Simulation summary

Ga2InSc3N6 [P2/m] by DFT (PBEsol) → energy of mixing ΔE_mix (reference states: ScInN2 and ScGaN2, both in space group P2/m) 29.05 meV atom⁻¹, reciprocal of the direction-averaged inverse hole effective mass 0.601 m0
Sc3In2GaN6 [P2/m] by DFT (PBE) (remark: doubtful: it includes the strain energy of another functional's geometry) → energy of mixing ΔE_mix (reference states: ScInN2 and ScGaN2, both in space group P2/m) 22.04 meV atom⁻¹